DFT results

Crystal; Symmetry; Case; Functional; Remark; Result
gaseous boron trifluoride (BF3); -; B atom (bonded to 3 F), single molecule in vacuum; RPBE ΔSCF on r2SCAN+rVV10 geometries; -; "EB(B 1s) (E_vac = 0, calibrated to one experimental line) 202.77 eV; B 1s XPS peak shift in binding energy, referenced to B with 3 bonded Cl neighbours in BCl₃ vapour 2.79 eV"
Si–Ge bond cleavage in Si(GeH₃)(OH)₂-GeH₃ (SiGe cluster model) by HF with acetic acid in aqueous solution; -; microsolvated by 3 additional H2O, c(preassociated etchant) = 1 mol/L, associative path; LC-ωPBE-D3(BJ)/SMD//B3LYP-D4; "this method missed its lab check; ωB97M-V's barriers for Ge and SiGe are far above those from measured etch rates"; "Gibbs free energy barrier at 25 °C (largest rise from the reactants or any preceding minimum) 71.2 kJ/mol; common logarithm of the transition-state theory (TST) rate per bond per second with 1 molar pre-associated etchant at 25 °C 0.3"
indium zinc oxide (amorphous, 2 In per 1 Zn); -; "In atom (neighbours O at 2.12, 2.14, 2.16 and 2.20 Å; nearest metal Zn at 2.88 Å; 2.07 Å from the defect) with the most spin in its sphere at an O vacancy (charge +1; the missing O was bonded to 1 In and 2 Zn; nearest metals Zn at 1.8 Å, In at 2.1 Å, Zn at 2.5 Å, In at 3.5 Å and In at 3.5 Å)"; HSE06 on r2SCAN geometries; "not checked against measurements; a learned potential made the glass; this method's Ga and In couplings were 30 to 70% too small in two measured radicals; the isotropic part lacks core polarization; this form is never the stable one in HSE06"; "isotropic hyperfine interaction with the indium-115 nucleus 2556 MHz; smallest-magnitude eigenvalue of the In-115 hyperfine matrix 2456 MHz; second-strongest principal hyperfine coupling to the indium-115 nucleus 2461 MHz; ¹¹⁵In A-tensor principal value (largest by absolute value) 2751 MHz"
aqueous [Al(C5HF6O2)(H2O)4]²⁺; -; "octahedral, singlet, ligand bound by 2 carbonyl O; ligand, in any protonation state: hexafluoroacetylacetonate"; B3LYP-D4/C-PCM with 12 explicit outer waters; -; "mean bond length from Al to the ligand's carbonyl O 1.931 Å; ⟨r(Al–OH2)⟩ 1.888 Å; count of donated hydrogen bonds to outer-sphere water 8; number of solute–outer water hydrogen bonds with the solute as acceptor 1"
monoclinic arsenic selenide; P2₁/c; Ru in an interstitial position; r2SCAN+rVV10; -; "minimum Ru–Se interatomic distance in charge state +2 2.51 Å; minimum Ru–Se interatomic distance in charge state +1 2.50 Å; minimum Ru–As interatomic distance in charge state 0 2.36 Å; minimum Ru–As interatomic distance in charge state -1 2.36 Å; minimum Ru–As interatomic distance in charge state -2 2.32 Å"
one V atom on a perfect GaSe monolayer without a substrate; -; -; r2SCAN+rVV10; "not checked against measurements; a trap on the path costs more to leave; the highest hop lies on one face, not in the crossing"; out-of-plane migration barrier through the layer from the landing site 0.04 eV
C4 Lu4 Ni13; Cmmm; r2SCAN-optimized geometry with lattice parameters c < a < b; r2SCAN meta-GGA; -; "product of bulk resistivity and electron mean free path for current along a, with constant mean free path 25.0 ×10⁻¹⁶ Ω m²; resistivity–mean free path product for transport along b, constant-λ approximation 22.5 ×10⁻¹⁶ Ω m²; ρλ along the c axis at constant λ 27.8 ×10⁻¹⁶ Ω m²; ρ0λ from the directionally averaged conductivity in the constant-mean-free-path approximation 24.9 ×10⁻¹⁶ Ω m²"
formation of tmm* and H* from CH₃C(CH₂)CH₂* on the (0001) surface of ruthenium; -; tmm: trimethylenemethane; r2SCAN+rVV10//rev-vdW-DF2; not checked against measurements; reaction energy at infinite separation of the adsorbed species -0.50 eV